Simulation summary

La3NiAl5 in P-62m, No. 189, Sn replacing Al (6-fold site), x_Sn = 6.67% | HSE06 hybrid DFT | D(E) averaged from about 0.4 eV below to about 0.4 eV above E_F: 0.412 states/eV per atom